crystal, space group, system, theory, result
potassium lithium oxide (KLiO2), P6_3/mmc, -, DD-r2SCANH, difference between the lowest direct and fundamental band gaps (E_dir − Eg) in DD-r2SCANH 0.00 eV
gold silicide (AuSi2), Pbca, -, rev-vdW-DF2, heat of formation 0.09 eV/atom
thallium bismuth telluride, R3m, "temperature: 300, bands: hse06, carriers: holes, doping: 19", perturbation theory (r2SCAN), ε∞ (AMSET input) 18.3
Sr-Mg-Pd compound Sr4MgPd, F-43m, -, r2SCAN, K0 22 GPa